Simulation summary

1. GaN in the wurtzite structure, (0001) film at -3% biaxial strain: r2SCAN+rVV10 ECN(Ga) 4.0, mean bond distance of Ga to its bonded neighbours 1.915 Å, ECN(N) 4.0, mean bond distance of N to its bonded neighbours 1.915 Å
2. Sc-doped layered hexagonal GaN (25% of cation sites, layers held flat), clamped to the wurtzite phase's (0001) plane at +3% biaxial strain, one quasi-random Ga36Sc12N48 cell: r2SCAN+rVV10 ECN(Ga) 3.5, mean bond distance of Ga to its bonded neighbours 1.940 Å, ECN(Sc) 4.5, mean bond distance of Sc to its bonded neighbours 2.098 Å, ECN(N) 3.7, mean bond distance of N to its bonded neighbours 1.974 Å
3. sphalerite-structure GaN:(Mg,Nb) with 33.3 at.% Mg and 16.7 at.% Nb relative to all cations, stress-free, one quasi-random Ga24Mg16Nb8N48 cell: r2SCAN+rVV10 ECN(Ga) 3.8, mean bond distance of Ga to its bonded neighbours 1.951 Å, ECN(Nb) 3.9, mean bond distance of Nb to its bonded neighbours 1.942 Å, ECN(Mg) 3.9, mean bond distance of Mg to its bonded neighbours 2.065 Å
4. layered hexagonal phase of GaN containing lithium at 2.08% and zirconium at 4.17% of the cation sites, constrained to stay flat, stress-free, one quasi-random Ga45Zr2LiN48 cell: r2SCAN+rVV10 ECN(Ga) 3.5, mean bond distance of Ga to its bonded neighbours 1.941 Å, ECN(Zr) 4.3, mean bond distance of Zr to its bonded neighbours 2.082 Å, ECN(Li) 3.4, mean bond distance of Li to its bonded neighbours 2.015 Å
5. Mg/Ti co-substituted wurtzite GaN with cation-site fractions of 4.17% Mg and 4.17% Ti, stress-free, one quasi-random Ga44Mg2Ti2N48 cell: r2SCAN+rVV10 ECN(Ga) 4.0, mean bond distance of Ga to its bonded neighbours 1.945 Å, ECN(Mg) 4.0, mean bond distance of Mg to its bonded neighbours 2.040 Å, ECN(Ti) 4.0, mean bond distance of Ti to its bonded neighbours 1.925 Å
6. wurtzite GaN with 8.33% Gd on the cation sublattice, (0001) film at +1% biaxial strain, one quasi-random Ga44Gd4N48 cell: r2SCAN+rVV10 ECN(Ga) 4.0, mean bond distance of Ga to its bonded neighbours 1.962 Å, ECN(Gd) 4.1, mean bond distance of Gd to its bonded neighbours 2.241 Å, ECN(N) 3.8, mean bond distance of N to its bonded neighbours 1.970 Å
7. vacancy-compensated Ga-doped ZrO₂ (monoclinic, P21/c) with 6.25% Ga on cation sites and 1.56% vacancies on O sites, stress-free, one quasi-random Zr30Ga2O63 cell: r2SCAN+rVV10 ECN(Ga) 5.1, mean bond distance of Ga to its bonded neighbours 1.982 Å, ECN(Zr) 6.6, mean bond distance of Zr to its bonded neighbours 2.134 Å, ECN(O) 3.4, mean bond distance of O to its bonded neighbours 2.127 Å
8. layered hexagonal (held flat) GaN with La on 8.33% of the cation sites, clamped to the wurtzite phase's (0001) plane at +1% biaxial strain, one quasi-random Ga44La4N48 cell: r2SCAN+rVV10 ECN(Ga) 3.2, mean bond distance of Ga to its bonded neighbours 1.885 Å, ECN(La) 3.9, mean bond distance of La to its bonded neighbours 2.300 Å, ECN(N) 3.0, mean bond distance of N to its bonded neighbours 1.884 Å
9. antipolar orthorhombic (Pbca) Hf0.5Zr0.5O2 with Y on 6.25% of the cation sites, Ga on 6.25% of the cation sites and compensating vacancies on 3.12% of the O sites, stress-free, one quasi-random Hf14Zr14Y2Ga2O62 cell: r2SCAN+rVV10 ECN(Ga) 5.3, mean bond distance of Ga to its bonded neighbours 1.987 Å, ECN(O) 3.3, mean bond distance of O to its bonded neighbours 2.126 Å
10. polar Pca2₁ phase of Hf₀.₅Zr₀.₅O₂ with 6.25 cat.% Ga and compensating vacancies on 1.56% of O sites, clamped to the polar phase's (001) plane at 0% biaxial strain, in its own lowest orientation, one quasi-random Hf15Zr15Ga2O63 cell: r2SCAN+rVV10 ECN(Ga) 5.0, mean bond distance of Ga to its bonded neighbours 1.965 Å, ECN(Hf) 6.7, mean bond distance of Hf to its bonded neighbours 2.128 Å, ECN(Zr) 6.5, mean bond distance of Zr to its bonded neighbours 2.136 Å
11. wurtzite GaN with 4.17% Sb on the cation sublattice, stress-free, one quasi-random Ga46Sb2N48 cell: r2SCAN+rVV10 ECN(Ga) 4.0, mean bond distance of Ga to its bonded neighbours 1.950 Å, ECN(Sb) 3.1, mean bond distance of Sb to its bonded neighbours 2.120 Å, ECN(N) 3.9, mean bond distance of N to its bonded neighbours 1.953 Å
12. rock salt GaN with Mg on 8.33% of the cation sites and O on 8.33% of the anion sites, stress-free, one quasi-random Ga44Mg4N44O4 cell: r2SCAN+rVV10 ECN(Ga) 5.9, mean bond distance of Ga to its bonded neighbours 2.101 Å, ECN(Mg) 6.0, mean bond distance of Mg to its bonded neighbours 2.144 Å, ECN(N) 5.9, mean bond distance of N to its bonded neighbours 2.101 Å